Calculated properties

AlN(10-10) (clean surface), surface Al atom (bonded to 3 N, and to N of the adsorbate; 0.1 Å above the adsorbate-free surface's top heavy atom; one of 2 alike) beside intact adsorbed Hf(NMe2)4, adsorbate coverage of 0.59 per nm² by PBEsol ΔSCF on r2SCAN+rVV10 geometries (remark: its lab check passed, but had no case like this; partly dissociated, with a bond stretched by over 18%) => Al 2p3/2 CLS relative to the substrate component -0.13 eV
bare a-Al2O3, surface Al atom (bonded to 3 O, and to N of the adsorbate; 0.2 Å below the adsorbate-free surface's top heavy atom) beside intact adsorbed aniline, adsorbate coverage of 0.90 per nm² by r2SCAN ΔSCF on r2SCAN+rVV10 geometries (remark: one small patch, and a learned potential made the glass) => Al 2p3/2 CLS relative to the substrate component -0.68 eV, initial-state contribution to the Al 2p3/2 core-level shift relative to the substrate peak -0.91 eV, final-state contribution to the Al 2p3/2 core-level shift relative to the substrate peak 0.23 eV
hydroxylated w-ZnO(0001) with a bridging OH coverage of 5.6 nm⁻², Al atom (in AlCl2; bonded to 2 Cl, and to 2 O of the surface) of reacted AlCl3 (split into AlCl2 (on O and Zn) and Cl (on Zn)), adsorbate coverage of 0.92 per nm² by r2SCAN ΔSCF on r2SCAN+rVV10 geometries (remark: not checked against measurements; the slab has an unscreened polarization field; other products may be lower) => XPS chemical shift of Al 2p3/2 vs. Al bonded to 3 Cl in AlCl3(g) -4.72 eV, Al 2p3/2 BE shift, initial-state part (reference: Al bonded to 3 Cl in gas-phase AlCl3) -3.62 eV, core-hole screening part of the Al 2p3/2 CLS relative to Al coordinated to 3 Cl in an isolated AlCl3 molecule -1.10 eV
GaN(10-10) (clean surface), Al atom (bonded to O and 2 C, and to N of the surface) of intact adsorbed AlMe2(OiPr), adsorbate coverage of 1.01 per nm² by PBEsol ΔSCF on r2SCAN+rVV10 geometries (remark: not checked against measurements; at best metastable, as a reacted form is lower) => ΔBE(Al 2p3/2) vs. Al bonded to O and 2 C in AlMe2(OiPr) gas -1.93 eV
RuAl(110) (clean surface), surface Al atom (bonded to 6 Ru and 3 Al, and to Ru of the adsorbate; 0.1 Å below the adsorbate-free surface's top heavy atom; one of 2 alike) beside intact adsorbed (2,4-dimethylpentadienyl)(ethylcyclopentadienyl)ruthenium, adsorbate coverage of 1.00 per nm² by RPBE ΔSCF on r2SCAN+rVV10 geometries (remark: its lab check passed, but had no case like this; partly dissociated, with a bond stretched by over 18%) => Al 2p3/2 CLS relative to the substrate component 0.12 eV
clean (010) face of orthorhombic NiSi (Pnma, shortest axis b), Al atom (bonded to 2 C, and to Si of the surface) of intact adsorbed AlHMe2, adsorbate coverage of 0.89 per nm² by RPBE ΔSCF on r2SCAN+rVV10 geometries (remark: not checked against measurements; the thin slab distorts; the surface is metastable, as it has a lower form; partly dissociated, with a bond stretched by over 18%; at best metastable, as a reacted form is lower) => core-level Al 2p3/2 binding-energy shift (relative to Al bonded to H and 2 C in gaseous AlHMe2, after adding the adsorbate-free surface's work function) -2.63 eV
clean (110) surface of tungsten, Al atom (bonded to 4 W of the surface) of the adsorbed product of the step AlMe* → Al* + Me* (earlier: AlMe3 monomer dissociates at its bond to Me, then the fragment gives Me to the face), adsorbate coverage of 0.88 per nm² by r2SCAN ΔSCF on r2SCAN+rVV10 geometries (remark: not checked against measurements; the product may have lower forms) => core-level Al 2p3/2 binding-energy shift (relative to Al bonded to 3 C in gaseous AlMe3, after adding the adsorbate-free surface's work function) -2.84 eV, initial-state part of the Al 2p3/2 shift (relative to Al bonded to 3 C in gaseous AlMe3, after adding the adsorbate-free surface's work function) 1.36 eV, final-state (screening) part of the Al 2p3/2 shift (relative to Al bonded to 3 C in gaseous AlMe3, after adding the adsorbate-free surface's work function) -4.20 eV
low quartz SiO2(10-10) with 7.6 vicinal hydroxyls per nm², Al atom (bonded to 3 Cl, and to O of the surface) of intact adsorbed AlCl3, adsorbate coverage of 0.76 per nm² by PBEsol ΔSCF on r2SCAN+rVV10 geometries (remark: not checked against measurements) => XPS chemical shift of Al 2p3/2 vs. Al bonded to 3 Cl in AlCl3(g) -1.66 eV
hydroxylated rutile SnO2(110) slab, 4.7 terminal OH and 4.7 μ-OH per nm², Al atom (in C2H6Al; bonded to 2 C, and to 2 O of the surface) of the adsorbed product of the step O-H* + AlMe3 → O-AlMe2* + CH4, adsorbate coverage of 0.78 per nm² by r2SCAN ΔSCF on r2SCAN+rVV10 geometries (remark: not checked against measurements; the product may have lower forms) => Al 2p3/2 binding energy shift relative to Al bonded to 3 C in gas-phase trimethylaluminum -1.12 eV, ΔEIS(Al 2p3/2) relative to Al bonded to 3 C in gaseous AlMe3 0.10 eV, final-state effect on the Al 2p3/2 core-level binding-energy shift relative to Al bonded to 3 C in gas-phase Al(CH3)3 -1.22 eV
β-Si3N4(0001) carrying 6.0 F nm⁻² and 6.0 NH nm⁻², Al atom (bonded to 3 C, and to F of the surface) of intact adsorbed AlEt3, adsorbate coverage of 0.67 per nm² by PBEsol ΔSCF on r2SCAN+rVV10 geometries (remark: not checked against measurements; at best metastable, as a reacted form is lower) => ΔBE(Al 2p3/2) relative to Al bound to 3 C in TEAl vapor -1.28 eV
gaseous hydridodimethylaluminium (AlHMe2), Al atom (bonded to H and 2 C), free gas-phase molecule by CCSD(T) with a fixed core hole on r2SCAN+rVV10 geometries (remark: its lab check passed, but lacked some of these elements) => XPS chemical shift of Al 2p3/2 vs. Al bonded to 3 Cl in AlCl3(g) -2.76 eV
clean Ge(100)-p(2×2) surface with asymmetric dimers, Al atom (bonded to 3 C, and to Ge of the surface) of intact adsorbed AlEt3, adsorbate coverage of 0.78 per nm² by r2SCAN ΔSCF on r2SCAN+rVV10 geometries (remark: not checked against measurements; at best metastable, as a reacted form is lower) => ΔBE(Al 2p3/2) relative to Al bound to 3 C in TEAl vapor -2.54 eV, initial-state part of the Al 2p3/2 shift (relative to Al bonded to 3 C in gaseous AlEt3) -0.33 eV, final-state (screening) part of the Al 2p3/2 shift (relative to Al bonded to 3 C in gaseous AlEt3) -2.21 eV